formula, symmetry, case, functional, remark, "E_seg per Ru atom (bulk → relaxed cleavage surface, negative values weaken cohesion) [eV]", relative change in relaxed work of separation with respect to the pure crystal [%]
Rh (rhodium), No. 225, "(111) cleavage with Ru replacing Rh atoms at the fracture plane, Ru areal density 4.0 nm⁻², i.e. 1 per 4 in-plane primitive cells, uncharged cell, interlayer spacing 2.19 Å at the cut", r2SCAN+rVV10 on r2SCAN geometries, the same calculation in r2SCAN missed its lab check; may be of another magnetic state; r2SCAN probably overstates the clean faces' magnetism, 0.25, 3.0